DFT results

Task: estimate the DFT (PBEsol) result for Bi solute at the Σ9(114)[1-10] STGB in fcc Cu (one solute atom per 1.08 nm²) (remark: only its sign in r2SCAN was checked against measurements).
Answer: change in ideal work of separation per segregant atom, Rice-Wang thermodynamic model, segregant at its most favourable site on either fracture surface (negative if embrittling) -1.88 eV

Q: What does r2SCAN meta-GGA give for V at the coincidence heterointerface of Cu(111) on Si-terminated 3C-SiC(111) (one solute atom per 0.72 nm², matched at 13:9 surface cells, rotated by 13.9°, SiC strained by -1.4% and -1.4%) (remark: this method missed its lab check; an idealized interface, with no sites tried inside the SiC; the conductor would break within itself first)?
A: The ΔW_sep per solute atom (Rice-Wang), solute on the Cu fracture surface, negative for embrittlement is 0.89 eV and the solute-induced change in work of separation, with the solute on the Cu side after fracture is 0.20 J/m2.

Q: What does RPBE give for Ge at the Σ7 [-111] symmetric tilt boundary with a (321) boundary plane in bcc Mo (one solute atom per 0.93 nm²) (remark: only its sign in r2SCAN was checked against measurements)?
A: The change in ideal work of separation per segregant atom, Rice-Wang thermodynamic model, segregant at its most favourable site on either fracture surface (negative if embrittling) is -1.15 eV.